First-principles data

Calculations on an O atom (neighbours Ga at 1.89 Å (which has 5 O), Zn at 2.11 Å (4 O), In at 2.18 Å (6 O), In at 2.20 Å (6 O)) in amorphous InGaZnO4 (defect-free, quenched sample 4, 1 eV broadening, energy scale calibrated to ZnO's measured peak) with r²SCAN with a full core hole (remark: not checked against measurements; a learned potential made the glass) yield an O K-edge XANES peak height (absolute cross section, peak 1 of 2) of 1.01 Mb and an absolute height of the 2nd of 2 peaks in the oxygen K-edge absorption spectrum of 0.80 Mb.

With r2SCAN meta-GGA, we obtain for interstitial H (charge 0; with a neutral H atom or a hole on O) in amorphous ternary oxide containing indium and zinc in a mole ratio of 2 to 1 (remark: not checked against measurements; a learned potential made the glass; such forms are almost never the stable ones; most sites ionize in HSE06) a standard deviation σ of the entire electron paramagnetic resonance spectrum due to indium, gallium and hydrogen hyperfine splittings, mean of 4 sites of 21.0 mT, a σ of the entire EPR pattern (In, Ga and H hfs), min of 4 sites of 16.9 mT, an rms width of the whole ESR spectrum from In, Ga and H hyperfine splittings (largest of 4 sites) of 28.3 mT and a 1σ spread over 4 sites in the rms width of the full EPR spectrum due to In, Ga and H hyperfine splittings of 5.1 mT.

Calculations on an As dangling bond (backed by one Al, one Ga and one In) near the interface of Al2O3 on As-terminated In0.5Ga0.5As(001) (0.8 Å into the In0.5Ga0.5As from interface 2, the lower As-terminated (001) face of In0.5Ga0.5As against Al2O3, Fermi level at the VBM of In0.5Ga0.5As, against H2 molecules) with HISS (remark: one site in one model; the carrier is trapped on other atoms nearby; not checked against measurements) yield a defect formation energy with the hydrogen-passivated site as the starting structure, charge 0 of 0.48 eV.

Calculations on vacancy-mediated migration of Ga in intermetallic NiAl [No. 221] (substituting for Al, as a complex with a vacant Al site) with PBEsol on r²SCAN geometries (remark: the same calculation in r2SCAN missed its lab check; an upper bound) yield an activation energy for diffusion with a frozen-in vacancy concentration of 1.90 eV.